Computed values

r2SCAN run on orthorhombic Co3FeB4 (#25) finished: net magnetic moment μ = 0.04 μB/atom
r2SCAN run on orthorhombic Ni3CoSe2S2 (#35) finished: net magnetic moment μ = 0.19 μB/atom
WC run on tetragonal MnK2CsO4 (#121) (remark: doubtful: it includes the strain energy of another functional's geometry) finished: formation energy from the elements = -1.71 eV atom⁻¹
LDA run on tetragonal InZn2Y2 (#127) (remark: doubtful) finished: density of states within about 0.2 eV of the Fermi energy = 0.904 states/eV per atom
r2SCAN run on rhombohedral Ag3Au2 (#166), same cell size and shape as Pt2Ag3 finished: density of states within about 0.2 eV of the Fermi energy = 0.244 states/eV per atom
PBEsol run on rhombohedral VHfCr2N4 (#160) finished: net magnetic moment μ = 0.55 μB/atom
PBEsol run on tetragonal AgZrHf (#123) finished: theoretical bandgap = 0.00 eV
r2SCAN+SOC run on rhombohedral SnIn3Ag8 (#160), [0001] axis strained uniaxially by +2% finished: density of states within about 0.4 eV of the Fermi energy = 0.333 states/eV per atom
PET-OMat-S (machine-learned potential) run on orthorhombic Ag2Cu2Rh3 (#38) finished: bulk modulus B = 150 GPa
r2SCAN run on trigonal Al6In2P5As3 (#156) finished: electron effective mass m* = 0.39 m0
MVS run on rhombohedral AlCdAsTe (#160) finished: electron effective mass m* = 0.17 m0
r2SCAN run on rhombohedral BiInLi2Br6 (#148) finished: directionally averaged hole effective mass (harmonic mean) = 0.561 m0, G_Hill = 7.14 GPa, Young's modulus (Voigt–Reuss–Hill average) = 18.33 GPa, Poisson's ratio (Voigt–Reuss–Hill average) = 0.284, polycrystalline longitudinal sound velocity = 2.411 km s⁻¹
r2SCAN run on tetragonal FeWV6 (#123) finished: density of states within about 0.2 eV of the Fermi energy = 0.989 states/eV per atom
HSE06 run on orthorhombic NiCoFe2Ge8 (#71), (010) plane strained biaxially by +0.8% finished: net magnetic moment μ = 0.14 μB/atom
PBEsol run on PuIn3 (P4/mmm), +2.4% biaxial strain in the (001) plane (remark: not the ground state) finished: mean atomic volume = 24.6 Å³/atom
LDA run on Zr5Ru4In (P4/mmm) (remark: doubtful) finished: density of states within about 0.2 eV of the Fermi energy = 0.382 states/eV per atom